When Ba2Pd2Ge (Fdd2) is calculated with r2SCAN+rVV10, the incompressibility is 52 GPa.
We ran r2SCAN+rVV10 on MgInGaS4 (P4122) and found that its incompressibility is 83 GPa.